Computed values

We ran r2SCAN+rVV10 on the (-111) surface of monoclinic (P21/c) HfO2 (with water at a chemical potential of -1.5 eV from a free molecule's energy at 0 K, lowest termination found) (remark: this method missed its lab check) and found that its surface energy is 1.42 J/m².